First-principles data

r2SCAN run on beta-Mg2P2O7 [#12] finished: ion-clamped dielectric constant = 2.63, phonon contribution to the static permittivity = 5.66, optical refractive index = 1.62, Δn = 0.033, optical reflectivity at photon energies below Eg = 0.056, high-frequency polarizability α∞ = 9.88 Å³ per formula unit; vs experimental value: Mg2P2O7 (monoclinic, P21/c): refractive index 1.604 (at 589 nm)
r2SCAN run on CuBSe2 [Pna21] finished: root-mean-square displacement of copper atoms along a at 298 K = 0.105 angstrom, Cu rms displacement from equilibrium along b, ⟨u_b²⟩^(1/2), at 298 K = 0.105 angstrom, rms vibrational amplitude of copper in the c direction at 298 K = 0.095 angstrom, root-mean-square displacement of boron atoms along a at 298 K = 0.082 angstrom, B rms displacement from equilibrium along b, ⟨u_b²⟩^(1/2), at 298 K = 0.081 angstrom, rms vibrational amplitude of boron in the c direction at 298 K = 0.081 angstrom
r2SCAN run on clinobarylite (Be2BaSi2O7) finished: average on-site force constant of Ba = 78 N/m, average on-site force constant of Be = 261 N/m, average on-site force constant of Si = 768 N/m, average on-site force constant of O = 339 N/m
r2SCAN run on TeSe2 [P21] finished: nz = 2.793, index of refraction for b-polarized light = 3.479, n (E ∥ a) = 3.798
r2SCAN+rVV10 run on Cs2PoI6 [#225] finished: NN Po–I separation = 3.00 angstrom, NN Cs–I separation = 4.17 angstrom
r2SCAN+U run on NiCoF4 [Cmmm] finished: root-mean-square displacement of nickel atoms along a at 298 K = 0.081 angstrom, Ni rms displacement from equilibrium along b, ⟨u_b²⟩^(1/2), at 298 K = 0.081 angstrom, rms vibrational amplitude of nickel in the c direction at 298 K = 0.070 angstrom, root-mean-square displacement of cobalt atoms along a at 298 K = 0.089 angstrom, Co rms displacement from equilibrium along b, ⟨u_b²⟩^(1/2), at 298 K = 0.077 angstrom, rms vibrational amplitude of cobalt in the c direction at 298 K = 0.069 angstrom
r2SCAN+U run on Nb2NiMg2O8 [#15], 300 K finished: cubic anharmonic force as a percentage of the harmonic force at classical thermal displacements = 14, four-phonon share of heat-carrying phonon scattering in per cent = 6, percentage of κ_lat carried by phonon coherences = 10
r2SCAN run on LiSmP4O12 [C2/c], at 600 K finished: phonon frequency below which 50% of the heat is carried for a grain size of 100 nm = 61 cm-1, phonon frequency below which 90% of the heat is carried for a grain size of 100 nm = 550 cm-1
HSE06 run on ZrGeO4 [#141] finished: ion-clamped dielectric constant = 3.91, optical refractive index = 1.98, Δn = 0.090, optical reflectivity at photon energies below Eg = 0.108, high-frequency polarizability α∞ = 8.31 Å³ per formula unit
r2SCAN run on AgB3O5 [#33] finished: n (E ∥ a) = 1.818, index of refraction for b-polarized light = 1.836, refractive index for light polarized along the c axis = 1.773
r2SCAN+rVV10 run on BiLaBa3S6 [#167] finished: rms vibrational amplitude of barium in the c direction at 298 K = 0.107 angstrom, r.m.s. amplitude of thermal vibration of Ba transverse to the c-axis at T = 298 K = 0.102 angstrom, rms vibrational amplitude of lanthanum in the c direction at 298 K = 0.084 angstrom, r.m.s. amplitude of thermal vibration of La transverse to the c-axis at T = 298 K = 0.098 angstrom, rms vibrational amplitude of bismuth in the c direction at 298 K = 0.085 angstrom, r.m.s. amplitude of thermal vibration of Bi transverse to the c-axis at T = 298 K = 0.093 angstrom
r2SCAN run on PdCa2O4 [#55] finished: electron polaron coupling constant α = 1.82, stabilisation energy of the electron polaron = 111 meV, m*_pol (electron) = 1.9 m₀, hole–LO-phonon Fröhlich coupling αh = 2.07, hole polaron binding energy = 127 meV, hole effective mass including the polaron correction = 2.8 m₀